Calculations on aqueous-phase Zr–O bond breaking by the HF₂⁻ anion in zirconium silicate modeled by the Zr(OH)₃-OSi(OH)₃ cluster (3 additional explicit water molecules, 1 M etchant, pathway in which the metal first binds the incoming group) with ωB97M-V/SMD//B3LYP-D4 (remark: this method missed its lab check; includes the metal's uptake of water; the metal may hold too few waters; forms with a further bridge, which can be much lower, were left out) yield a relative Gibbs energy of the pre-reactive complex (25 °C, separated reactants as zero) of -46.8 kJ/mol, a ΔG_TS1 relative to the sum of the isolated reactants (Zr–F bond making, T = 25 °C) of -19.7 kJ/mol, a G_rel of the 1st intermediate (intact bond, new metal-bound group other than H2O, T = 25 °C, referenced to separated reactants) of -86.5 kJ/mol, a G(TS2) − ΣG(isolated reactants) for the Zr–F bond-forming step at 25 °C of -46.5 kJ/mol, a Gibbs energy of the 2nd intermediate with respect to the infinitely separated reactants at 25 °C (bond retained, new group other than water coordinated to the metal) of -110.9 kJ/mol and a Gibbs energy ΔG of transition state 3 (involving 2 hydrogen transfers) at 25 °C referenced to the reactants at infinite separation of -67.4 kJ/mol. With LC-ωPBE-D3(BJ)/SMD//B3LYP-D4, we obtain for the wet-chemical oxidation of the Ge-Ge bond in a GeH₂(GeH₃)-GeH₃ cluster representing germanium by aqueous HO₂⁻ (microsolvated by 3 additional waters, 1 mol/L etchant, concerted oxidation) (remark: this method missed its lab check) a relative Gibbs energy of the pre-reactive complex (25 °C, separated reactants as zero) of 16.7 kJ/mol, a Gibbs energy of the transition state relative to the separated reactants (2 Ge-O bonds form, Ge-Ge breaks, O-O breaks and H transfer, 25 °C) of 148.7 kJ/mol and a relative free energy of the product complex (PC) at 25 °C, with the sum of the isolated reactants set to zero of -318.7 kJ/mol. With ωB97M-V/SMD//B3LYP-D4, we obtain for the Si-N cleavage reaction in silicon nitride wet etching by aqueous H₂PO₄⁻ (model cluster SiF₃-NHSiH₃) (1 M etchant, 3 more waters treated explicitly, associative channel) (remark: this method missed its lab check) a relative Gibbs energy of the pre-reactive complex (25 °C, separated reactants as zero) of 18.2 kJ/mol, a ΔG_TS1 relative to the sum of the isolated reactants (Si–O bond making, T = 25 °C) of 22.8 kJ/mol, a Gibbs free energy of the first intermediate (adduct) relative to the separated reactants at 25 °C of -21.9 kJ/mol, a ΔG‡ of TS2 (2 H transfers) measured from the separated reactants at 25 °C of 17.4 kJ/mol, a Gibbs free energy of the second intermediate (adduct) relative to the separated reactants at 25 °C of -15.3 kJ/mol and a Gibbs free energy of TS3 (Si–O bond formation with H transfer) relative to the separated reactants at 25 °C of 4.4 kJ/mol. Calculations on Si-Ge bond breaking by HF₂⁻(aq) in SiGe modeled as a SiH₂F-GeH₃ cluster (1 M etchant, 3 more waters treated explicitly, associative channel) with ωB97M-V/SMD//B3LYP-D4 (remark: this method missed its lab check) yield a relative Gibbs energy of the pre-reactive complex (25 °C, separated reactants as zero) of 23.4 kJ/mol, a Gibbs free energy of the first intermediate (adduct) relative to the separated reactants at 25 °C of 8.6 kJ/mol, a ΔG‡(TS2) with respect to the separated reactants for Si–Ge bond scission at 25 °C of 45.1 kJ/mol, a Gibbs free energy of the second intermediate (bond cleaved, new group on the central atom) relative to the separated reactants at 25 °C of 36.2 kJ/mol, a Gibbs free energy of TS3 (Si–F bond formation with H transfer) relative to the separated reactants at 25 °C of 38.5 kJ/mol and a Gibbs energy at 25 °C of the third reaction intermediate (bond broken, new group bonded to the center) minus that of the separated reactants of 19.9 kJ/mol. Calculations on Si–H bond cleavage in Si(SiH₃)₃-H (Si cluster model) by H2O in aqueous solution (associative mechanism, in pure water, 3 extra water molecules treated explicitly) with DLPNO-CCSD(T)/CBS//B3LYP-D4 plus ωB97M-V/SMD solvation (remark: this method missed its lab check) yield a relative Gibbs energy of the pre-reactive complex (25 °C, separated reactants as zero) of 24.3 kJ/mol, a ΔG_IM relative to the sum of the isolated reactants (adduct intermediate, T = 25 °C) of 143.2 kJ/mol, a Gibbs energy ΔG of the second TS (silicon–hydrogen bond cleavage and 2 hydrogen transfers) relative to the separate reactants at 25 °C of 160.9 kJ/mol and a relative free energy of the product complex (PC) at 25 °C, with the sum of the isolated reactants set to zero of -16.0 kJ/mol. Calculations on the Si–H bond-breaking reaction of SiGe with HF in aqueous media (cluster model: Si(GeH₃)F₂–H) (1 M etchant, 3 more waters treated explicitly, associative channel) with r²SCAN-D4/SMD//B3LYP-D4 (remark: this method missed its lab check) yield a relative Gibbs energy of the pre-reactive complex (25 °C, separated reactants as zero) of 27.2 kJ/mol, a ΔG_IM relative to the sum of the isolated reactants (adduct intermediate, T = 25 °C) of 11.5 kJ/mol, a relative Gibbs energy of TS2 (Si-H cleavage and H transfer, 25 °C, separated reactants = 0) of 34.3 kJ/mol and a relative free energy of the product complex (PC) at 25 °C, with the sum of the isolated reactants set to zero of -80.9 kJ/mol. With PBE0-D3(BJ)/SMD//B3LYP-D4, we obtain for the Si–H bond-breaking reaction of Si(GeH₃)₃–H, a cluster model for SiGe, with OH⁻(aq) (1 M etchant, 3 more waters treated explicitly, associative channel) (remark: this method missed its lab check) a relative Gibbs energy of the pre-reactive complex (25 °C, separated reactants as zero) of 31.3 kJ/mol, a ΔG_TS1 relative to the sum of the isolated reactants (Si–O bond making, T = 25 °C) of 59.4 kJ/mol, a Gibbs free energy of the first intermediate (adduct) relative to the separated reactants at 25 °C of 33.8 kJ/mol, a ΔG‡(TS2) with respect to the separated reactants for Si–H bond scission at 25 °C of 78.2 kJ/mol, a Gibbs free energy of the second intermediate (bond cleaved, new group on the central atom) relative to the separated reactants at 25 °C of 62.0 kJ/mol and a relative free energy of the product complex (PC) at 25 °C, with the sum of the isolated reactants set to zero of -48.7 kJ/mol. With ωB97M-V/C-PCM//B3LYP-D4, we obtain for Ge–O bond cleavage in Ge(OH)₂F-OGe(OH)₃ (a cluster model of GeO₂) by F⁻ in aqueous solution (1 M etchant, 3 more waters treated explicitly, associative channel) (remark: this method missed its lab check) a relative Gibbs energy of the pre-reactive complex (25 °C, separated reactants as zero) of -11.0 kJ/mol, a ΔG_TS1 relative to the sum of the isolated reactants (Ge–F bond making, T = 25 °C) of -7.9 kJ/mol, a Gibbs free energy of the first intermediate (adduct) relative to the separated reactants at 25 °C of -40.8 kJ/mol, a G(TS2) − ΣG(isolated reactants) for the Ge–O bond-forming step at 25 °C of -17.0 kJ/mol, a Gibbs free energy of the second intermediate (adduct) relative to the separated reactants at 25 °C of -23.9 kJ/mol and a Gibbs energy ΔG of transition state 3 (involving 2 hydrogen transfers) at 25 °C referenced to the reactants at infinite separation of 9.6 kJ/mol. Calculations on the aqueous cleavage of the Si-N bond of Si(OPO(OH)2)(OH)2-NHSiH3 (a cluster model of nitride in phosphoric acid) by H3PO4 (3 further explicit waters, etchant at 1 mol/L, associative path) with r²SCAN-D4/SMD//B3LYP-D4 (remark: this method missed its lab check) yield a relative Gibbs energy of the pre-reactive complex (25 °C, separated reactants as zero) of -16.9 kJ/mol, a Gibbs activation energy ΔG‡ of TS1 measured from the separate reactants (2 H transfers with formation of the Si-O bond, 25 °C) of -6.6 kJ/mol, a ΔG_IM relative to the sum of the isolated reactants (adduct intermediate, T = 25 °C) of -40.9 kJ/mol, a ΔG‡(TS2) with respect to the separated reactants for Si–N bond scission at 25 °C of -15.5 kJ/mol and a relative free energy of the product complex (PC) at 25 °C, with the sum of the isolated reactants set to zero of -85.7 kJ/mol. Calculations on the aqueous oxidation of the Ge-H bond of GeH(SiH3)2-H (a cluster model of SiGe) by HO2⁻ (3 further explicit waters, etchant at 1 mol/L) with r²SCAN-D4/SMD//B3LYP-D4 (remark: this method missed its lab check) yield a relative Gibbs energy of the pre-reactive complex (25 °C, separated reactants as zero) of 19.5 kJ/mol and a relative free energy of the product complex (PC) at 25 °C, with the sum of the isolated reactants set to zero of -332.8 kJ/mol. Calculations on the oxidative attack of H₂SO₅ on the Ge–Si bond of the Ge(SiH₃)(OH)₂–SiH₃ cluster model of SiGe in water (stepwise oxidation mechanism, with 3 additional explicit waters, etchant as a preformed complex at 1 M) with ωB97M-V/SMD//B3LYP-D4 (remark: this method missed its lab check) yield a relative Gibbs energy of the pre-reactive complex (25 °C, separated reactants as zero) of 6.5 kJ/mol, an activation free energy ΔG‡ from the isolated reactants to TS1 at 25 °C (H transfer with formation of the Ge-O bond) of 37.7 kJ/mol, a ΔG_IM relative to the sum of the isolated reactants (adduct intermediate, T = 25 °C) of 10.2 kJ/mol, a Gibbs free energy of TS2 (Si–O bond formation, Ge–Si and O–O bond cleavage, H transfer) relative to the separated reactants at 25 °C of 94.3 kJ/mol and a relative free energy of the product complex (PC) at 25 °C, with the sum of the isolated reactants set to zero of -458.1 kJ/mol. Calculations on hydrolysis of the Si–O bond in the SiO₂ cluster model Si(OH)₂F-OSiH₃ by H2O in aqueous solution (associative mechanism, in pure water, 3 extra water molecules treated explicitly) with r²SCAN-D4/SMD//B3LYP-D4 (remark: this method missed its lab check) yield a relative Gibbs energy of the pre-reactive complex (25 °C, separated reactants as zero) of 2.4 kJ/mol, a ΔG_TS1 relative to the sum of the isolated reactants (Si–O bond making, T = 25 °C) of 33.0 kJ/mol, a Gibbs free energy of the first intermediate (adduct) relative to the separated reactants at 25 °C of 22.1 kJ/mol, a Gibbs free energy of the second intermediate (adduct) relative to the separated reactants at 25 °C of 34.3 kJ/mol, a ΔG‡ for H transfer via TS3 measured from the separated reactants at 25 °C of 39.3 kJ/mol and a Gibbs free energy change for forming the third intermediate (adduct) from the isolated reactants at 25 °C of 45.1 kJ/mol. With PBE0-D3(BJ)/SMD//B3LYP-D4, we obtain for the aqueous cleavage of the Si-O bond of Si(OSiH3)2(SiH3)-OSiH3 (a cluster model of silicon's native oxide) by water (3 further explicit waters, in pure water, associative path) (remark: this method missed its lab check) a relative Gibbs energy of the pre-reactive complex (25 °C, separated reactants as zero) of 26.7 kJ/mol, a Gibbs activation energy ΔG‡ of TS1 measured from the separate reactants (2 H transfers with formation of the Si-O bond, 25 °C) of 91.2 kJ/mol, a ΔG_IM relative to the sum of the isolated reactants (adduct intermediate, T = 25 °C) of 79.1 kJ/mol and a relative free energy of the product complex (PC) at 25 °C, with the sum of the isolated reactants set to zero of 29.4 kJ/mol. Calculations on the reaction of HF with Si(OH)₃–OSiF₃ (model compound for SiO₂) that cleaves the Si–O linkage in aqueous solution (1 M etchant, 3 more waters treated explicitly, associative channel) with ωB97M-V/SMD//B3LYP-D4 (remark: this method missed its lab check) yield a relative Gibbs energy of the pre-reactive complex (25 °C, separated reactants as zero) of 20.0 kJ/mol, a Gibbs activation energy ΔG‡ of TS1 measured from the separate reactants (2 H transfers with formation of the Si-F bond, 25 °C) of 40.9 kJ/mol, a ΔG_IM relative to the sum of the isolated reactants (adduct intermediate, T = 25 °C) of 20.7 kJ/mol, a G_rel of transition state 2 (H transfer and Si–O bond rupture, 25 °C, zero at the isolated reactants) of 40.3 kJ/mol and a relative free energy of the product complex (PC) at 25 °C, with the sum of the isolated reactants set to zero of 3.5 kJ/mol. Calculations on acid attack by aqueous H₃O⁺ on the silicon nitride model cluster Si(NH₂)₂F-N(SiH₃)₂ with hydrolysis of its Si–N bond (1 M etchant, 3 more waters treated explicitly, associative channel) with r²SCAN-D4/SMD//B3LYP-D4 (remark: this method missed its lab check) yield a relative Gibbs energy of the pre-reactive complex (25 °C, separated reactants as zero) of 7.3 kJ/mol, a ΔG_TS1 relative to the sum of the isolated reactants (Si–O bond making, T = 25 °C) of 21.3 kJ/mol, a Gibbs free energy of the first intermediate (adduct) relative to the separated reactants at 25 °C of -7.5 kJ/mol, a G(TS2) − G(separated reactants) for H transfer at 25 °C of -3.3 kJ/mol, a Gibbs free energy of the second intermediate (adduct) relative to the separated reactants at 25 °C of -10.5 kJ/mol and a Gibbs free energy change for forming the third intermediate (adduct) from the isolated reactants at 25 °C of -63.1 kJ/mol. With LC-ωPBE-D3(BJ)/SMD//B3LYP-D4, we obtain for aqueous-phase Ge–H bond cleavage by H2O in a Ge(GeH₃)₃–H cluster representing germanium (3 additional explicit water molecules, pure water, direct pathway without an adduct) (remark: this method missed its lab check) a relative Gibbs energy of the pre-reactive complex (25 °C, separated reactants as zero) of 17.0 kJ/mol, a Gibbs energy of the activated complex minus that of the isolated reactants at 25 °C (Ge–O formation and Ge–H rupture with 4-fold hydrogen transfer) of 199.7 kJ/mol and a relative free energy of the product complex (PC) at 25 °C, with the sum of the isolated reactants set to zero of 22.7 kJ/mol.